Task: estimate the r2SCAN ΔSCF on r2SCAN+rVV10 geometries result for an F atom (in F6Mo; bonded to Mo, and to Zn of the surface) of reacted MoF6 (turned into F6MoO (with O from the slab, on In and Zn)) on amorphous InGaZnO₄ with 6.9 OH groups/nm² (0.86 nm⁻² coverage) (remark: its lab check passed, but had no case like this; one small patch, and a learned potential made the glass; the surface is metastable, as it has a lower form; other products may be lower).
Answer: F 1s XPS binding energy referred to the vacuum level of the surface before adsorption and calibrated to a single measured peak 689.90 eV

Task: estimate the rev-vdW-DF2 result for a single Cu atom adsorbed on the pristine β-Mo₂N(001) surface (remark: the same calculation in r2SCAN+rVV10 missed its lab check on barriers).
Answer: Ea for hopping along the fast-diffusion direction 1.003 eV and adatom migration barrier for hopping in the second most favorable direction 1.058 eV

Q: What does optB88-vdW//rev-vdW-DF2 give for the elementary step SiH₂* + * → SiH* + H* on Co(0001) (remark: the same calculation in rev-vdW-DF2 missed its lab check; no saddle was found on the path)?
A: The energy of the highest point on the proposed path relative to the adsorbed reactant is 0.40 eV.

Q: What does r2SCAN+rVV10//rev-vdW-DF2 give for cyclo-C(CH₂CH₃)(SiCl)CHCHCHCH adsorbed on the Ni/Si-terminated NiSi(111) surface (remark: the same calculation in rev-vdW-DF2 missed its lab check; the surface itself rearranges; some starts fell apart, so it may be short-lived)?
A: The formation energy (gas-phase reference states: CH₄, SiH₄, HCl, H₂) is 4.85 eV.